Computed values

- monoclinic HfO2 [P2_1/c, #14]: r2SCAN relative energy (fluorite-type polymorph taken as zero) -83.71 meV atom⁻¹
- rutile-type ZrO2 [P4_2/mnm, #136]: rSCAN (remark: doubtful: it includes the strain energy of another functional's geometry) relative energy (fluorite-type polymorph taken as zero) 7.31 meV atom⁻¹